Calculated properties

Calculations on an O atom (bonded to 3 Ga; 3.43 Å from the defect) at an O vacancy holding two H (charge +2; as one H on metal and a hydroxyl; the missing O was bonded to 3 Ga; nearest metals Ga at 1.7 Å, Ga at 2.1 Å, Ga at 2.9 Å, Ga at 3.3 Å and Ga at 3.4 Å) in amorphous form of Ga2O3 with LAK on r²SCAN geometries (remark: such values missed their lab check; a learned potential made the glass) yield a ¹⁷O NMR quadrupolar coupling parameter C_Q of 5.65 MHz.

With LAK ΔSCF on r²SCAN geometries, we obtain for an added O atom (bonded to 6 Ti at 2.17 to 2.21 Å; 4.2 Å into the electrode from the electrode's outer plane) at O on N's site (4.2 Å into the electrode from the electrode's outer plane) in a stack of amorphous HfO2 film with TiN(001) top and bottom electrodes (remark: atoms' shifts narrowly missed their lab check; one small model of the interface; the stack has a lower, rebuilt form; the shift's zero is unsure by a few tenths of an eV; includes this model's interface dipole) an O 1s core-level shift relative to the mean binding energy 3 to 5.5 Å from the metal in defect-free amorphous HfO2 of -0.04 eV.

Calculations on ring-opening reaction of cyclo[CCCH2CHCCCHCH]* to adsorbed CCH2CHCCCHCHC over Ir(100) with optB88-vdW//rev-vdW-DF2 (remark: the same calculation in rev-vdW-DF2 missed its lab check) yield an activation barrier relative to the adsorbed reactant of 1.19 eV.

Calculations on a complex of lanthanum substituting for hafnium and lanthanum substituting for hafnium in ferroelectric orthorhombic hafnium dioxide (charge -1, spin 1/2, about C1 symmetry, nucleus: O with 3 Hf at 2.07 to 2.14 Å, 2.68 Å from the atom with the most spin) with HSE06 (remark: this charge is never the stable one; the defect's images may have set the spin's place; the electron may be partly the host's own) yield an oxygen-17 hyperfine interaction tensor eigenvalue closest to zero of 0.23 MHz, a principal component of A(¹⁷O) with the second-largest magnitude of 0.40 MHz, a largest-magnitude principal value of the ¹⁷O hyperfine tensor of -17.0 MHz and a core-polarization contribution to the ¹⁷O isotropic hyperfine coupling constant of 4.76 MHz.

Calculations on a V atom (in Cl2H2O2V; bonded to 2 O and 2 Cl, and to O of the surface) of the adsorbed product of the step O-VOCl2* + H2O → O-VCl2(OH)2* (earlier: VOCl3 binds at O-H and loses Cl as HCl) on α-cristobalite SiO2(101) with 4.9 Q³ silanols/nm² (coverage 0.61 × 10¹⁴ cm⁻²) with r²SCAN ΔSCF on r²SCAN+rVV10 geometries (remark: its lab check passed, but had no case like this; its calibration, in a metal, may not carry over; the product may have lower forms; less sure, as electrons probably drifted into a level that the hole pulls down; less sure for a transition metal in a compound) yield a V 2p3/2 binding energy (referenced to the vacuum level of the adsorbate-free surface, calibrated to one measured line) of 523.97 eV.

With LAK ΔSCF on r²SCAN geometries, we obtain for an O atom (neighbours In at 2.12 Å (which has 5 O), In at 2.22 Å (6 O), In at 2.26 Å (6 O), In at 2.26 Å (6 O); 2.33 Å from the defect) at an O vacancy (charge +2; the missing O was bonded to 2 In and 1 Ga; nearest metals Ga at 2.3 Å, In at 2.5 Å, In at 2.5 Å, Ga at 2.6 Å and In at 2.9 Å) in amorphous indium-gallium oxide (3:1 In:Ga) (remark: not checked against measurements; a learned potential made the glass; without the cell's charged background, about 0.2 eV higher per unit of positive charge) an O 1s core-level binding energy shift relative to the O average in the defect-free film of 0.59 eV.

With r2SCAN, we obtain for Hf diffusion along the (11-22)[1-100] symmetric tilt grain boundary in hcp Ru (remark: this method missed its lab check) a segregation energy referenced to the solute's lowest-energy site in bulk Ru (negative values favor segregation) of -0.54 eV.

With LAK on r²SCAN geometries, we obtain for an O atom (neighbours Ga at 1.85 Å (which has 4 O), Ga at 1.87 Å (4 O), Zn at 2.07 Å (5 O); 2.59 Å from the defect) at interstitial H (charge -1; as H on metal; nearest metals Zn at 1.7 Å, Zn at 1.7 Å, Ga at 2.6 Å, Ga at 3.0 Å and Zn at 3.4 Å) in amorphous gallium-zinc oxide (1:1 Ga:Zn) (remark: such values missed their lab check; a learned potential made the glass; the structure isn't a minimum in HSE06; usually not the lowest form at this charge) a ¹⁷O NMR quadrupolar coupling parameter C_Q of 5.36 MHz and an asymmetry parameter of the nuclear quadrupole interaction of 0.04.

Calculations on a Ga vacancy near the interface between HfO2 and GaAs(110) (d = 7.1 Å from interface 2 into GaAs, bottom (110) face of GaAs facing HfO2, 4-fold As coordination) with HSE06 (remark: one site in one model; a metastable level; the defect moves or rebonds away from this site; this method missed its lab check) yield a vertical charge transition level above the GaAs VBM (charge +3 → +2) of 0.66 eV, an E(q = +2, geometry of q = +3) − E(q = +2, relaxed geometry) of 0.33 eV, a vertical charge transition level above the GaAs VBM (charge +2 → +3) of -0.21 eV, an E(q = +3, geometry of q = +2) − E(q = +3, relaxed geometry) of 0.54 eV and a mass-weighted structural difference between the equilibrium geometries in charge states +3 and +2 of 5.4 amu^½ Å.

Calculations on the reaction BH3 → BH2* + H* (dissociative adsorption) on bare Al(111) (1.10 nm² cell) with r²SCAN+rVV10 yield a R(B-H) in the transition-state geometry, bond broken of 1.99 Å and a lower-bound estimate of the transition structure's imaginary frequency of 822 cm-1.

Calculations on a Ge dangling-bond center with three Ge-O back bonds near the interface of nitrided GeO2 on (001)-oriented Ge (5.1 Å into the amorphous GeO2 from interface 1, total charge 0, reaction: Ge• + HF → Ge-F + H) with r2SCAN (remark: one path at one site in one model; not checked against measurements) yield a ΔE_rxn (separated reactants → separated products) of 0.63 eV.

Calculations on a complex of lanthanum substituting for calcium and a vacancy on the fluorine sublattice in cubic calcium difluoride (most stable geometry for each charge state) with r2SCAN (remark: not checked against measurements) yield a lowest eigenvalue of the elastic dipole tensor in charge state 0 (positive for lattice expansion) of 7.4 eV, a middle principal value of the elastic dipole tensor Pij at q = 0 (positive = expands the crystal) of 7.4 eV and a maximum eigenvalue of the elastic dipole tensor Pij for q = 0 (positive = expansive) of 7.7 eV.

With HSE06 ΔSCF, we obtain for an O atom (bonded to 3 Al at 1.82 to 2.11 Å; 4.7 Å from the defect's centre; 6.7 Å into the amorphous Al2O3 from the interface) at an O vacancy (charge +2; 3.8 Å into the amorphous Al2O3 from the interface) in a stack of Al2O3/Si(001) (remark: atoms' shifts narrowly missed their lab check; one small model of the interface; includes a wider rearrangement of the stack; an unsure alignment) a defect-induced shift in the O 1s binding energy of the same atom of 1.61 eV.

Calculations on an O atom (bonded to 3 Ga; 3.06 Å from the defect) at an O vacancy (charge +2; the missing O was bonded to 3 Ga; nearest metals Ga at 1.9 Å, Ga at 2.2 Å, Ga at 2.8 Å, Ga at 3.0 Å and Ga at 3.3 Å) in amorphous indium-gallium oxide (1:5 In:Ga) with r2SCAN (remark: not checked against measurements; a learned potential made the glass; includes a lasting rearrangement of the glass; without the cell's charged background, about 0.2 eV higher per unit of positive charge; with the core hole its sign may differ) yield an initial-state contribution to the O 1s binding energy shift from the average over O atoms in the defect-free film of 0.52 eV and a change in the atom's initial-state O 1s binding energy on introducing the defect of 0.60 eV.

Calculations on a complex of nitrogen substituting for oxygen and a vacancy on the lanthanum sublattice in rhombohedral lanthanum aluminum oxide (R-3c) (most stable geometry for each charge state) with HSE06 (remark: rough, as the host's stress is far from linear; its two charges lie on unlike sites or axes; not checked against measurements) yield a ∂(ε(+1/-3) − E_VBM)/∂P of 0 meV/GPa and a pressure coefficient of EC − ε(+1/-3) of -9 meV/GPa.

With HSE06 ΔSCF, we obtain for an O atom (bonded to 3 In at 2.06 to 2.33 Å; 2.1 Å from the defect's centre; 2.5 Å into the amorphous InGaZn4O7 from the interface) at an O vacancy (charge +2; 1.4 Å into the amorphous InGaZn4O7 from the interface) in a stack of a-Al2O3-coated a-InGaZn4O7 (remark: atoms' shifts narrowly missed their lab check; one small model of the interface) a defect-induced shift in the O 1s binding energy of the same atom of 0.85 eV.

Calculations on the band of the bend of OH bonded to two Al (mixed with the antisymmetric Mo-F stretch of F bonded to Mo; the 7th highest in wavenumber of 7 such; one mode per cell) at the reacting site before the step O-H* + (O)2MoF4* → (O)3MoF3* + HF (earlier: MoF6 binds at O-H and loses F as HF, then the grafted group loses F as HF to another O-H) on hydroxylated α-Al2O3(0001), with 15.3 bridging OH per nm² (1.4 nm² cell) with rev-vdW-DF2 (remark: such values missed their lab check in r2SCAN+rVV10; less sure, as it couples to atoms that were held) yield a vibrational frequency in the harmonic approximation of 599 cm-1.

With HSE06-D3(BJ)//r²SCAN+rVV10, we obtain for the etch step CH2F2(g) → CH2F (on 1 O and 1 Y) + F (on 3 Y) (CH2F2 breaking its C-F bond) on adsorbate-free bixbyite Y2O3(111) (1.94 nm² supercell) (remark: not checked against measurements) an intrinsic activation barrier (referenced to the adsorbed reactants) of 1.84 eV, a TS energy relative to isolated reactants of 1.05 eV and a ΔE‡_rev of 4.28 eV.

With HSE06+D3(BJ)//r²SCAN+rVV10, we obtain for a 6-atom Sb cluster on β-Si3N4(10-10) with 4.5 NH2 and 4.5 NH per nm² (unreacted with the surface) (remark: the same calculation in r2SCAN+rVV10 missed its lab check; the flat form isn't level) a total energy difference, heaped or upright configuration minus flat-lying configuration of -1.26 eV.

Calculations on surface decomposition of CH3CH(CH2)NH2* to CH2CH(CH2)NH2* + H* on the Al termination of NiAl(100) with rev-vdW-DF2 (remark: not checked against measurements) yield a ΔE of reaction with adsorbates at infinite separation of -0.37 eV.

With DD-PBE0 on HSE06 geometries, we obtain for Cd on Ga's site next to Fe on Ga's site in wurtzite GaN (P63mc) (charge -1, spin 5/2, about Cs symmetry, nucleus: Ga with 4 N at 1.94 to 1.95 Å, 3.17 Å from the atom with the most spin, mean of 2 alike, the lower in isotropic coupling's size of 2 such) (remark: the isotropic part lacks core polarization) a gallium-69 contact hyperfine constant of 6.49 MHz and a dipolar hyperfine coupling T(⁶⁹Ga) (A∥ = A_iso + 2T) of 0.87 MHz.

Calculations on a complex of lithium substituting for zinc and tungsten substituting for indium in indium gallium zinc oxide (P2/m) (Ga and Zn ordered in rows, charge 0, spin 1, on the In site with 6 O at a mean 2.19 Å, about C1 symmetry, nucleus: W with 6 O at 1.98 to 2.13 Å, part of the defect and with the most spin) with r²SCAN on HSE06 geometries (remark: transition-metal guests' couplings missed their lab check; sensitive to the k-mesh; rough, as it's sensitive to the k-mesh; the orbital term is left out, and may be large; the isotropic part lacks core polarization; in a test radical the isotropic part was over 25% off the all-electron value) yield an axial part b of the tungsten-183 hyperfine interaction (A∥ = a_iso + 2b) of 14.1 MHz.

With RPBE//rev-vdW-DF2, we obtain for the reaction Zr(N(CH3)2)3Cp(g) + Si2H6(g) → ZrSi2(s) + 3 CH3NCH2(g) + 5/2 C2H4(g) + 2 H2(g) (remark: this method missed its lab check, putting depositions too far uphill) an electronic reaction energy ΔEr of 2.59 eV, a reaction free energy at 200 °C with each gas at 1 bar of -1.39 eV, a reaction free energy at 300 °C with each gas at 1 bar of -2.16 eV and a reaction free energy at 400 °C with each gas at 1 bar of -2.93 eV.

Calculations on the aqueous cleavage of the Si-H bond of Si(OH)-H on an edge of a ten-atom cage cut from silicon and capped with H, as on a (100) face (a cluster model of silicon) by acid hydrolysis with H3O⁺ (adduct-free direct pathway, 1 M etchant, 3 added explicit waters) with ωB97M-V/C-PCM//B3LYP-D4 (remark: this method missed its lab check; probably too high, as the hydronium must stay beside the bond) yield a relative Gibbs energy of the pre-reactive complex (25 °C, separated reactants as zero) of 33.5 kJ mol⁻¹, a Gibbs free energy of activation for Si–O bond formation, Si–H bond cleavage and H transfer at 25 °C relative to the separated reactants of 131.5 kJ mol⁻¹ and a G_rel of the product complex (25 °C, reference: infinitely separated reactants) of -37.0 kJ mol⁻¹.

Calculations on argon at an interstitial site in palladium (Fm-3m) (secondary low-lying site, Ar bonded to 6 Pd, Pd sublattice distorted off its ideal sites, 1.38 Å from the nearest unrelaxed Pd site) with r2SCAN (remark: run without spin, though r2SCAN would give the crystal moments; rough, from a coarse k-mesh) yield an Ω_rel of 33.5 Å^3.

With PBEsol ΔSCF on r²SCAN+rVV10 geometries, we obtain for a surface Zr atom (bonded to 4 O, and to O of the adsorbate; 0.8 Å below the adsorbate-free surface's top heavy atom) beside reacted EtOH (split into C2H5O (on Zr) and H (on O)) on bare m-ZrO2(001) surface (coverage 0.93 × 10¹⁴ cm⁻²) (remark: its lab check passed, but had no case like this; the surface is metastable, as it has a lower form; its calibration, in a metal, may not carry over; other products may be lower; less sure for a transition metal in a compound) a Zr 3d5/2 binding energy (referenced to the vacuum level of the adsorbate-free surface, calibrated to one measured line) of 186.58 eV.

Calculations on an O atom (bonded to 2 In and 2 Ga; 2.79 Å from the defect) at interstitial H (charge +1; as a hydroxyl; nearest metals Ga at 2.3 Å, Ga at 2.5 Å, Ga at 2.6 Å, In at 2.8 Å and In at 2.9 Å) in amorphous indium-gallium oxide (1:2 In:Ga) with r2SCAN (remark: such values missed their lab check; a learned potential made the glass) yield a ¹⁷O NMR quadrupolar coupling parameter C_Q of -3.10 MHz and an asymmetry parameter of the nuclear quadrupole interaction of 0.82.

With ωB97M-V/SMD//B3LYP-D4, we obtain for the aqueous cleavage of the Si-Si bond of SiH2-SiH2 in the ring SiH2(SiH2)5 (a cluster model of amorphous silicon) by HF (3 further explicit waters, etchant at 1 mol/L, associative path) (remark: this method missed its lab check; in ωB97M-V/SMD it lies below a neighboring minimum, so is no barrier from that side) a relative Gibbs free energy of TS1 (Si-F bond forming and 2 H transfers, 25 °C, separated reactants set to zero) of 80.8 kJ mol⁻¹.

With r²SCAN ΔSCF, we obtain for a Ga atom (with a share of the trapped electrons; neighbours O at 1.87, 1.97 and 2.02 Å; nearest metal Ga at 2.54 Å; 1.38 Å from the defect) at an O vacancy holding one H (charge -1; as H on metal; the missing O was bonded to 2 Ga and 1 Zn; nearest metals Ga at 1.4 Å, Ga at 1.8 Å, Zn at 2.8 Å, Ga at 3.2 Å and Ga at 3.3 Å) in amorphous gallium-zinc oxide (5:1 Ga:Zn) (remark: not checked against measurements; a learned potential made the glass; metals trap two of the electrons; without the cell's charged background, about 0.2 eV higher per unit of positive charge) a Ga 2p core-level binding energy shift relative to the Ga average in the defect-free film of -0.21 eV.

Calculations on an O atom (bonded to 2 In and 2 Ga; 3.42 Å from the defect) at interstitial H (charge +1; as a hydroxyl; nearest metals In at 2.4 Å, Ga at 2.4 Å, Ga at 2.5 Å, In at 2.6 Å and In at 3.8 Å) in amorphous indium-gallium oxide (1:1 In:Ga) with HSE06 on r²SCAN geometries (remark: such values missed their lab check; a learned potential made the glass) yield a ¹⁷O NMR quadrupolar coupling parameter C_Q of 3.66 MHz.

With optB88-vdW//rev-vdW-DF2, we obtain for the reaction Al(C2H5)3* → Al(C2H5)2* + C2H5* on Al-terminated θ-CuAl2(001) precovered with 3.3 (Cp) per nm² (1.83 nm² cell) (remark: the same calculation in rev-vdW-DF2 missed its lab check on clean surfaces' barriers; the surface itself rearranges; the layer rearranges into a higher form than its reference, and a lower one may exist; the search may have missed a lower arrangement of the layer; the barrier may be far too high, as the top wasn't joined to the reactant; getting through the layer probably has a higher barrier; no saddle, as the path falls straight to the products) a peak energy of the proposed reaction pathway with respect to the adsorbed reactant of 1.55 eV and an E_max of the proposed path vs. gas-phase reactant of 0.31 eV.

With HSE06, we obtain for hafnium on the boron site in freestanding monolayer h-BN (remark: such sites, shapes and spins missed their lab check) a N_↑ − N_↓ (q = +1) of 0.0 μB, a nearest-neighbour Hf–N distance in charge state +1 of 1.93 Å, a QB(Hf) at q = +1 of 2.30 e, a N_↑ − N_↓ (q = 0) of 1 μB, a nearest-neighbour Hf–N distance in charge state 0 of 1.97 Å and a QB(Hf) at q = 0 of 1.74 e.